Calculated properties

## O-doped Σ3 (111)[1-10] coherent twin grain boundary of fcc Ir, substituted for Ir, areal solute concentration 1.3 atoms/nm²
DFT-r2SCAN results
minimum O-Ir distance: 1.98 angstrom
net atomic charge of the O solute from Bader analysis: -0.85 e
increase in normal expansion over the pure, solute-free grain boundary: -0.01 angstrom

## Al7BN8 [Cm], Ar_i, alloy with ordered site occupancies
r²SCAN with HSE06 band edges results
remark: the carriers may be the host's own; a lower state may be missing
E_ZPL (hole capture, initial charge -1): 3.83 eV
E_rel (h⁺ capture at q = -1): 1.89 eV
average phonon energy for hole capture in charge state -1: 66 meV
classical energy barrier for hole capture by multiphonon emission at charge -1: 0.50 eV
PL band width W(300 K) for hole capture by the -1 state: 0.90 eV

## InP, Ga_P, charge 0, spin 1, about C3v symmetry, nucleus: Ga with 4 In at 2.54 to 2.69 Å, part of the defect and with the most spin
DD-PBE0 on HSE06 geometries results
remark: the ground state is unsure; the isotropic part lacks core polarization
isotropic hyperfine parameter a(⁶⁹Ga): -68.0 MHz
dipolar hyperfine coupling T(⁶⁹Ga) (A∥ = A_iso + 2T): -41.5 MHz

## reaction TiCpCl3* → TiCl3* + (Cp)* on Si-terminated C54-TiSi2(111) precovered with 17.6 Ti per nm², simulation cell of 1.36 nm² in the surface plane
harmonic transition-state theory on RPBE//rev-vdW-DF2 results
remark: DFT didn't follow the whole path; may be too fast, as any rise to the separated fragments isn't counted
log10 of the reactive sticking probability at 300 °C: 0.0

## H interstitial in amorphous In-W-Zn-O (In:W:Zn = 3:1:2), Zn–H–In bridge in charge state -1, Zn–H 1.64 Å, H–In 2.06 Å, min. H···O separation 2.63 Å
DFT-r2SCAN results
remark: a learned potential made the glass; this method's wavenumbers just missed their lab check
top harmonic frequency among the H vibrations: 1474 cm-1
Bader charge on H: -0.41 e

## atomic F on the Cu(100) surface, 1.7 F atoms/nm², most stable site
rev-vdW-DF2 results
remark: this method missed its lab check on pure metals; has an imaginary mode, so a lower structure may lie near
binding energy of F with respect to gaseous HF less half a H2 molecule, negative if exothermic: -0.38 eV

## glassy InGaZnO4, one Kr atom, at one cell's bottleneck, in a ring of 3 Ga, 2 In, 1 Zn and 6 O atoms, centred 0.95 Å from the nearest atom of the undisturbed glass, closest contact Kr to Zn 2.45 Å
transition-state theory on r²SCAN+rVV10 results
remark: not checked against measurements; a learned potential made the glass; bonds of the glass change; one of the path's saddles is unconfirmed, so the barrier may be too low; a lower path may be missing; uncertain by an order of magnitude or more; a real film may be far more permeable
decadic logarithm of the gas permeability coefficient in mol·m⁻¹·s⁻¹·Pa⁻¹ for that cell at infinite dilution and 25 °C: -86.4
decadic logarithm of the gas permeability coefficient in mol·m⁻¹·s⁻¹·Pa⁻¹ for that cell at infinite dilution and 200 °C: -59.7
decadic logarithm of the gas permeability coefficient in mol·m⁻¹·s⁻¹·Pa⁻¹ for that cell at infinite dilution and 400 °C: -46.2

## SiH2F(ads) → SiHF(ads) + H(ads) on CoSi2(110) with mixed Co/Si termination
harmonic transition-state theory on optB88-vdW//rev-vdW-DF2 results
remark: the same calculation in rev-vdW-DF2 missed its lab check on barriers
log₁₀ of the forward rate constant k_f (s⁻¹) at 200 °C: 12.3
log₁₀ of the forward rate constant k_f (s⁻¹) at 300 °C: 12.5
log₁₀ of the forward rate constant k_f (s⁻¹) at 400 °C: 12.6
log10(k_rev/s⁻¹) at 300 °C, per site at unit coverages: 13.0

## N_O in amorphous In-Zn oxide (In:Zn = 1:1), mean value over the sites
HISS results
remark: a learned potential made the glass; not checked against measurements, and a related check on crystals missed; the sites that gave a value needn't be typical
reaction energy for filling the oxygen vacancy with ½N2 (charge state 0 → -1, Fermi level at the CBM, negative if favorable): 0.42 eV

## Mo(100) slab, initially bare, with H surface coverage of 10.1 atoms per square nanometre, lateral cell area of 0.79 nm²
r²SCAN+rVV10 results
remark: from a provisional projection; r2SCAN+rVV10's magnetism here may be an artefact
average ICOHP of the H-Mo bonds for added H coordinated to 2 Mo: -2.22 eV
mean H-Mo bond order (ICOBI) for added H bonded to 2 Mo: 0.35

## monoclinic HfO2(010) between TiN(001) electrodes with 7.5 more O per nm², added O atom (bonded to 4 Ti at 1.98 to 2.27 Å; 0.3 Å into the electrode from the electrode's outer plane) at interstitial O (0.3 Å into the electrode from the electrode's outer plane) in a stack
PBEsol ΔSCF on r²SCAN geometries results
remark: atoms' shifts narrowly missed their lab check; one small model of the interface; includes a wider rearrangement of the stack; atoms move off their sites; the shift's zero is unsure by a few tenths of an eV; includes this model's interface dipole
oxygen 1s core-electron binding energy relative to its average between 3 and 5.5 Å from the metal in defect-free monoclinic HfO2(010): -0.24 eV
initial-state contribution to the O 1s core-level shift relative to the average line 3 to 5.5 Å from the metal in defect-free monoclinic HfO2(010): 0.67 eV
O 1s ΔBE, final-state part (ref. mean line 3–5.5 Å from the metal in defect-free m-HfO2(010)): -0.91 eV

## hydroxylated (111) surface of bixbyite-type Y2O3 with a bridging OH coverage of 3.1 nm⁻², surface O atom (bonded to 3 Y, and to Mo of the adsorbate; 0.5 Å below the adsorbate-free surface's top heavy atom) beside reacted MoO2Cl2 (split into ClMoO2 (on O and Y) and Cl (on Y)), θ = 0.52 nm⁻²
PBEsol ΔSCF on r²SCAN+rVV10 geometries results
remark: its lab check passed, but had no case like this; other products may be lower
O 1s BE (vs. E_vac of the adsorbate-free surface, one-point calibration to experiment): 533.83 eV
XPS chemical shift of O 1s from the substrate component: 0.68 eV

## ZrN [Fm-3m], tensile loading in the [111] direction, uniaxial stress state
DFT-r2SCAN results
true stress σ at a tensile strain of 1%: 3.28 GPa
true stress σ at a tensile strain of 2.5%: 8.22 GPa
true stress σ at a tensile strain of 5%: 16.3 GPa
true stress σ at a tensile strain of 7.5%: 24.4 GPa
true stress σ at a tensile strain of 10%: 32.4 GPa
true stress σ at a tensile strain of 12.5%: 40.1 GPa

## β-Ga2O3 [C2/m], Hf on Ga's site next to a vacancy of O, on the Ga site with 6 O neighbours at a mean 2.00 Å and the O site with 3 Ga neighbours at a mean 1.87 Å, net spin 1 μB at charge +2 and 0 μB at charge +1, in a metastable form at charge +2
HISS results
remark: one charge is never the lowest (negative U); the pair isn't bound at some charges; such values missed their lab check
structural relaxation energy of the q = +2 state from the atomic positions of the q = +1 state: 1.47 eV
Huang-Rhys parameter for charge state +2, from the relaxed geometry of charge state +1: 54
effective phonon energy at charge +2, +2/+1 configuration coordinate: 23 meV
structural relaxation energy of the q = +1 state from the atomic positions of the q = +2 state: 1.63 eV
Huang-Rhys parameter for charge state +1, from the relaxed geometry of charge state +2: 50
effective phonon energy at charge +1, +2/+1 configuration coordinate: 29 meV

## (Be, Sn)-codoped w-AlN with Be on 16.7% and Sn on 16.7% of cation sites, zero external stress, random alloy modelled by one Al32Be8Sn8N48 SQS
HSE06 on r²SCAN+rVV10 geometries results
remark: this method missed its lab check
calculated band gap (counting any defect levels): 3.20 eV

## Al vacancy near the SiO2/polar-Al0.25Ga0.75N interfaces, 5.8 Å into the Al0.25Ga0.75N from interface 1, the metal face, (0001), of Al0.25Ga0.75N against SiO2, at a site bonded to 4 N, Fermi level at the VBM of Al0.25Ga0.75N, against fcc Al
DFT-HSE06 results
remark: one site in one model; a broken-symmetry spin state; a hybrid's energy for a metal is a doubtful reference; not checked against measurements
formation energy of the +1 charge state: 8.79 eV

## amorphous Ga-Zn oxide (Ga:Zn = 1:2), Zn atom (bonded to 4 O; 3.49 Å from the defect) at an O vacancy (charge 0; the missing O was bonded to 1 Ga and 3 Zn; nearest metals Zn at 1.6 Å, Zn at 1.7 Å, Ga at 1.8 Å, Zn at 2.3 Å and Zn at 3.5 Å)
HSE06 on r²SCAN geometries results
remark: such values missed their lab check; a learned potential made the glass
⁶⁷Zn NQCC (C_Q): -22.7 MHz

## AuAl2 [Fm-3m], free-standing 0.5 nm thick (100) film, 3 atomic layers, both faces Al-terminated
RPBE on rescaled r²SCAN geometries results
DOS at E_F: 0.682 states/(eV atom)

## β-ZrF4(100) with one added ZrF4 unit, reaction Zr(NMe3)* + 4 F* → ZrF4(NMe3)(g) at the added Zr atom (originally bonded to 6 F), 1.54 nm² cell
r²SCAN+rVV10 results
remark: not checked against measurements
energy cost of releasing the etch product from the surface into the gas phase: 2.38 eV

## interstitial hydrogen in amorphous indium tungsten oxide (In:W = 5:1), charge state q = +1, hydroxyl with r(O–In) = 2.22, 2.29, 2.31 Å and r(H···O) = 1.92 Å to the next O
DFT-r2SCAN results
remark: a learned potential made the glass; this method's wavenumbers just missed their lab check
calculated harmonic O-H stretch frequency: 3412 cm-1
bond length d(O-H): 0.984 angstrom
Bader charge on H: 0.64 e

## AlN, Ti_Al-Sc_Al pair, charge state 0, total spin 1/2, point group approx. Cs
DFT-HSE06 results
combined contribution of all aluminum atoms to the net spin magnetisation: 0.04 electrons
combined contribution of all nitrogen atoms to the net spin magnetisation: 0.09 electrons
combined contribution of all scandium atoms to the net spin magnetisation: 0.03 electrons
combined contribution of all titanium atoms to the net spin magnetisation: 0.83 electrons

## RuSi [Pm-3m], constant hydrostatic P = −2 GPa, tension ∥ [111], other σ_ij relaxed, σ and ε referenced to the state under P alone
DFT-r2SCAN results
interatomic distance of the most elongated Ru-Si neighbor pair at 0% strain in tension: 2.529 angstrom
interatomic distance of the most elongated Ru-Si neighbor pair at 1% strain in tension: 2.554 angstrom
interatomic distance of the most elongated Ru-Si neighbor pair at 2.5% strain in tension: 2.592 angstrom
interatomic distance of the most elongated Ru-Si neighbor pair at 5% strain in tension: 2.656 angstrom

## α-Al2O3, Tc_Al, charge +2, spin 1, about C1 symmetry, nucleus: Al with 6 O at 1.84 to 1.96 Å, 3.32 Å from the atom with the most spin
PBEsol on HSE06 geometries results
²⁷Al C_Q: -2.10 MHz
local spin population from Voronoi analysis: 0.007 electrons

## NbAl3 [I4/mmm], Hf_Nb
DFT-r2SCAN results
Bader charge on Hf: 0.47 e
Hf site moment, m(Hf): 0 μ_B
trace of the relaxation volume tensor: 4.8 Å³
minimum Hf-Al distance: 2.74 angstrom

## clean Ge(001)-2×1, band of the Si-H stretch of SiH bonded to two Cl and Ge (one mode per cell) at the reacting site after the step SiH2Cl2(g) → SiHCl2* + H* (at the two atoms of one dimer (bare Ge and bare Ge)), 2.6 nm² cell
DFT-PBEsol results
remark: not checked against measurements; the product may have lower forms
per-cell infrared absorption intensity for light polarized normal to the surface: 0.9 km/mol

## Ge4Se3S [P-1], Re_Ge, ordered alloy, Wyckoff position 2i with 1 S and 2 Se neighbors at an average distance of 2.53 Å
r²SCAN+rVV10 results
remark: the spin is unsure
unpaired electron count at charge +1: 2
unpaired electron count at charge 0: 1
unpaired electron count at charge -1: 0.0
Re local moment for q = +1 (PAW sphere): 1.37 μ_B
Re local moment for q = 0 (PAW sphere): 0.80 μ_B

## the reaction TaBr5* → TaBr4* + Br* on Si-terminated TaSi2(10-12) precovered with 6.5 I per nm², 1.53 nm² cell
r²SCAN+rVV10//rev-vdW-DF2 results
remark: the same calculation in rev-vdW-DF2 missed its lab check on clean surfaces' barriers; the surface itself rearranges; an adsorbed state may be short-lived; the layer rearranges into a higher form than its reference, and a lower one may exist; the search may have missed a lower arrangement of the layer; only an estimate, as no saddle converged
forward activation barrier from the adsorbed reactant: 1.54 eV

## V_O–2F complex near the Al2O3/Si(001) interface, 0.2 Å from the upper (001) face of Si, interface 1, into amorphous Al2O3
DFT-HSE06 results
remark: one site in one model
net magnetic moment (spin only) in charge state 0: 0.00 μ_B

## RuO4 adsorbed on freestanding monolayer h-BN, adsorbed without dissociation, 0.74/nm²
r²SCAN+rVV10 results
remark: not checked against measurements
adsorption energy E_ads (negative = exothermic): -0.36 eV

## a-In–Ga–Zn–O with cation ratio In:Ga:Zn = 2:1:3, In atom (bonded to 6 O; 3.59 Å from the defect) at interstitial H (charge -1; as a hydroxyl; nearest metals Zn at 2.3 Å, Zn at 2.4 Å, Ga at 2.7 Å, Zn at 2.9 Å and Ga at 3.0 Å)
DFT-r2SCAN results
remark: such values missed their lab check, which had only other elements; a learned potential made the glass; it may ionize in a larger cell; metals trap two of the electrons, and in HSE06 such forms are almost never as stable as charge +1
C_Q (e²qQ/h) of ¹¹⁵In: 152 MHz
EFG asymmetry parameter η: 0.40

## gas-phase oxidative addition of H2 to RhH(PF3)3 to form RhH3(PF3)3
PBE0-D3(BJ) on a saddle from the learned potential OrbMol-v2 results
remark: not checked against measurements; DFT didn't confirm this saddle
transition-state energy without ZPE or thermal corrections vs. the free reactants (singlet route, step 1 of 2): -9.2 kJ/mol

## dissociation of adsorbed CH3OH to adsorbed CH3 and OH on Si-terminated HfSi(210) (lattice constants b < c < a)
optB88-vdW//rev-vdW-DF2 results
remark: the same calculation in rev-vdW-DF2 missed its lab check
forward activation barrier from the adsorbed reactant: 1.23 eV
apparent activation energy relative to the gas-phase reactant: 0.03 eV